Compound & System & Theory & Remark & Final-state Cl-Al distance between the intended bonding atoms [Å] \\
\hline
α-AlF$_3$(01$\bar{1}$2), 5c site & ligand transfer F* + CCl4 → Cl* + CFCl3, which hands Cl to a top Al atom (originally bonded to 5 F), 1.92 nm² supercell & r²SCAN+rVV10 & the ligand ends on another atom & 3.82 \\